Computed values

compound  space group  case  functional  remark  result
monoclinic hafnium oxide  P21/c  vanadium at the hafnium position, total magnetic moment 0 μB for q = +1 and 1 μB for q = 0  DD-r2SCAN  the host also self-traps holes; such values missed their lab check  vertical PL energy, valence band hole captured by the defect at q = 0 0.79 eV; Franck-Condon photoionization energy for hole release from charge +1 3.11 eV
4H-silicon carbide  -  manganese at the silicon position, at the k site of Si, total magnetic moment 3 μ_B for q = 0 and 4 μ_B for q = -1  DD-r2SCAN  such values missed their lab check  vertical photoluminescence energy for electron capture at charge 0 1.46 eV; vertical optical ionization energy, electron to the conduction band, initial charge state -1 2.17 eV; vertical PL energy, valence band hole captured by the defect at q = -1 1.33 eV; Franck-Condon photoionization energy for hole release from charge 0 2.04 eV
β-silicon nitride  -  interstitial rhodium, total magnetic moment 2 μB for q = +1 and 1 μB for q = 0  DFT-r2SCAN  such energies were too low in their lab check  vertical photoluminescence energy for electron capture at charge +1 1.67 eV; vertical optical ionization energy, electron to the conduction band, initial charge state 0 3.60 eV; vertical PL energy, valence band hole captured by the defect at q = 0 1.39 eV; Franck-Condon photoionization energy for hole release from charge +1 3.32 eV
gallium nitride (GaN)  -  interstitial molybdenum, total magnetic moment 3 μB for q = +3 and 2 μB for q = +2  DFT-r2SCAN  such energies were too low in their lab check  vertical photoluminescence energy for electron capture at charge +3 0.65 eV; vertical optical ionization energy, electron to the conduction band, initial charge state +2 2.09 eV; vertical PL energy, valence band hole captured by the defect at q = +2 0.28 eV; Franck-Condon photoionization energy for hole release from charge +3 1.71 eV
silicon (Si)  -  substitutional zinc, total magnetic moment 2 μB for q = 0 and 1 μB for q = -1  DFT-HSE06  the spin is unsure; such energies were too low in their lab check  vertical photoluminescence energy for electron capture at charge 0 0.69 eV; Franck-Condon photoionization energy for hole release from charge 0 0.45 eV
bixbyite In2O3  Ia-3  vacancy of O next to interstitial H, net spin 0 μB at charge +3 and 1 μB at charge +2  HISS  one charge is never the lowest (negative U); the pair isn't bound at some charges; the host also self-traps holes; such values missed their lab check  vertical PL energy, valence band hole captured by the defect at q = +2 2.18 eV
β-gallium oxide  C2/m  interstitial nitrogen, total magnetic moment 1 μB for q = +4 and 0 μB for q = +3  DD-r2SCAN  the same atoms are lower as another defect; such values missed their lab check  vertical photoluminescence energy for electron capture at charge +4 2.21 eV
monoclinic ZrO2  P21/c  Re on Zr's site, net spin 0 μB at charge -3 and 1 μB at charge -4, in a metastable form at charge -3  DD-r2SCAN  one charge is never the lowest (negative U); a lower electronic state was found; such values missed their lab check  vertical photoluminescence energy for electron capture at charge -3 0.51 eV; vertical optical ionization energy, electron to the conduction band, initial charge state -4 2.52 eV
alpha-quartz SiO2  P3221  Sb on Si's site, net spin 0 μB at charge +1 and 1 μB at charge 0  DFT-r2SCAN  such energies were too low in their lab check  vertical photoluminescence energy for electron capture at charge +1 2.28 eV; vertical optical ionization energy, electron to the conduction band, initial charge state 0 5.81 eV; vertical PL energy, valence band hole captured by the defect at q = 0 0.79 eV; Franck-Condon photoionization energy for hole release from charge +1 4.33 eV
hexagonal La2O3  P-3m1  Al on La's site, net spin 1 μB at charge +1 and 0 μB at charge 0  DFT-r2SCAN  such energies were too low in their lab check  vertical photoluminescence energy for electron capture at charge +1 3.24 eV